Computed values

compound, case, functional, remark, "⟨E⟩ over all O sites minus E of the most stable configuration found, charge state +1 [eV]", "root-mean-square deviation of the site energy from its mean over all O sites, q = +1 [eV]"
hydrogen interstitial (H_i) in amorphous In-W oxide with In:W = 5:1, "simulation cell of 165 atoms, sample ID 4", DFT (r2SCAN), a learned potential made the glass; not checked against measurements, 0.87, 0.37